compound  symmetry  case  functional  result  experiment
Y2HfNbSi2  P-4m2  -  GGA-PBEsol  elastic modulus C33 191.2 GPa; elastic modulus C44 56.82 GPa; isotropically averaged Drude plasma energy 2.684 eV; unscreened plasma energy in the basal plane 2.904 eV; intraband plasma frequency ωp (E ∥ c) 2.179 eV; mean ρ0 × λ over crystal directions 21.72 10⁻¹⁶ Ω m²  -
zincblende BP  F4̄3m, #216  [110] axis strained uniaxially by +2%  HSE06 hybrid DFT  calculated band gap 1.78 eV  unstrained BP (F-43m): band gap = 2.0 eV (298 K)
Al₃Ag₂Sr  P6/mmm, #191  -  r2SCAN meta-GGA  lowest q = 0 optical phonon frequency ν_opt (minus sign if imaginary) 97.75 cm^-1  -
CdCaSe₂  R3̄m, #166  -  r2SCAN meta-GGA  volumetric mass density 5.229 g/cm^3; average nearest-neighbor distance 2.889 Å; a-axis lattice constant 4.139 Å; unit-cell parameter c 19.93 Å; average Cd-site bond length (6 nearest neighbors) 2.867 Å  -
TaLu₂LiO₆  P2₁/c, #14  -  MACE-MPA-0 (machine-learned potential)  cell volume per atom 12.0 A^3/atom  -
Sn₂CdZnP₃As  P1, #1  +2% equibiaxial strain in (001), other strain components zero  r2SCAN meta-GGA  lowest q = 0 optical phonon frequency ν_opt (minus sign if imaginary) 68.11 cm^-1  -
Cs3Rb3Au4I2  C2/m  -  HSE06 hybrid DFT  formation energy from the elements -0.72 eV per atom  -
GaAgHf  Amm2, #38  -  HSE03  cell volume per atom 18.1 A^3/atom  -